| crystal | space group | case | theory | remark | result |
|---|---|---|---|---|---|
| tetragonal Ga₄CoLu₂Ge₂ | I4/mmm | - | r2SCAN meta-GGA | - | volume per atom 17.7 Å^3/atom |
| triclinic LaBN₂ | P1̄ | - | r2SCAN+rVV10 | - | formation energy from the elements -1.62 eV atom⁻¹ |
| orthorhombic MnRb₂Te₂ | Ibam | (110) surface | r2SCAN meta-GGA | - | E_surf 0.19 J m-2 |
| orthorhombic Al₇Zn₅ | Pmm2 | (130) surface | r2SCAN meta-GGA | - | work function 4.05 eV |
| cubic Zn₃CdSe₄ | P4̄3m | Sᵢ | r2SCAN meta-GGA | - | Eb of one added S atom -1.62 eV; excess volume of the cell with one added S atom over the pristine cell 21.4 Å3; M_tot(host cell + one S atom) − M_tot(host cell) 0.00 μB |
| Li3CuMg8In4S16 | Cm | - | HSE06 hybrid DFT | - | calculated energy band gap 2.97 eV |
| rhombohedral Ga₂Zn₁₅Ca₂ | R3̄m | - | r2SCAN meta-GGA | - | volume per atom 16.0 Å^3/atom |
| A15 IrTi₃ | Pm3̄n | (111) surface | r2SCAN meta-GGA | on (111), O next to Ti, H to Ir and Ti | activation barrier Ea for H₂O(ads) dissociation calculated with the r2SCAN functional 0.15 eV; H₂O dissociated-state energy with the fragments next to each other (r2SCAN meta-GGA) -3.15 eV; H₂O dissociation TS energy (r2SCAN) -0.903 eV |